{"compound": "CCC(C)CCHCO* fragmentation step giving CHCC(C)CC* + CO* on an Ru(10-11) slab", "method": "RPBE//rev-vdW-DF2", "remark": "not checked against measurements", "reaction energy for separately adsorbed reactants and products [eV]": -0.96}
{"compound": "Cu(111) (clean surface)", "system": "reaction HCOOH → O2CH* + H* (by O-H scission), 0.88 nm² cell", "method": "rev-vdW-DF2//r2SCAN+rVV10", "remark": "not checked against measurements", "ΔE, separated reactants → adsorbed products [eV]": -0.73}
{"compound": "CCHCHC(O)CHC* fragmentation step giving CHCHC* + CCHCO* on an Rh(111) slab", "method": "r2SCAN+rVV10//rev-vdW-DF2", "remark": "not checked against measurements; the slab's lower magnetic state isn't used", "reaction energy for separately adsorbed reactants and products [eV]": 0.06}
{"compound": "organosilicate glass (SiCOH) in porous form (methyl:Si = 2:3, cell formula Si27C18O45H54)", "system": "reaction Si-CH3 + NH3 → Si-NH2 + CH4 of one molecule with one Si-CH3 bond, at one 1.84 Å bond picked for a low transition state and for a low product, with the attacked Si bonded to 3 O and 1 C, and the leaving C to 3 H and 1 Si at angles of 111°, 111° and 111° to the bond", "method": "r2SCAN+rVV10", "remark": "this method missed its lab check on reaction energies; the glass is a bond-switching model", "reaction energy E_rxn (w.r.t. the isolated molecule and bare glass, by-product outgassed, negative if downhill) [eV]": -0.78}